Q: What does HSE06 give for an interfacial Ge dangling bond (Si₂Ge back-bonds) at SiO₂ on unstrained Si₀.₅Ge₀.₅(001) (0.9 Å into the Si0.5Ge0.5 from interface 1, total charge 0, reaction: Ge• + HCl → Ge-Cl + H) (remark: one path at one site in one model; the released atom ends up bonded, not free; an end point may not be fully relaxed; the path dips below its start; the path dips below its end; the products have a lower arrangement; not checked against measurements)?
A: The total-energy change from initial to final state is -0.26 eV.

Task: estimate the r²SCAN+rVV10 result for an antiparallel bilayer of GaSe-type GaTe sliding from AbbA BaaB to AbbA CbbC stacking (site letters run upward through the stack, cations lowercase and anions uppercase) (remark: not checked against measurements; the shear stress is rough).
Answer: peak interlayer shear stress (out of AbbA BaaB stacking) 256 MPa

Q: What does DD-PBE0 on HSE06 geometries give for B on C's site next to Si on C's site in C (space group Fd-3m) (charge 0, spin 1/2, about C3v symmetry, nucleus: C with 3 C at 1.53 to 1.55 Å and 1 B at 1.54 Å, 1.54 Å from the atom with the most spin, mean of 3 alike)?
A: The isotropic ¹³C hyperfine coupling constant is 0.66 MHz, the anisotropic ¹³C HFC A_aniso (A∥ = A_iso + 2A_aniso) is 5.38 MHz and the ∫(ρ↑ − ρ↓) dV over the atom's Voronoi cell is 0.036 electrons.

Task: estimate the optB86b-vdW result for a bilayer of GaSe-type GaInSe2 (Se-Ga-In-Se from the bottom) on GaSe-type GaInSe2 (Se-In-Ga-Se from the bottom) in AbbA BccB stacking (site letters run upward through the stack, cations lowercase and anions uppercase) (remark: not checked against measurements).
Answer: potential step (top vacuum minus bottom vacuum) -22.0 mV, frequency of the shearing vibration between rigid layers 13.7 cm-1, ω_LBM (rigid layers) 23.9 cm-1 and difference in mean electrostatic potential at the atomic sites (upper layer minus lower) -22.8 mV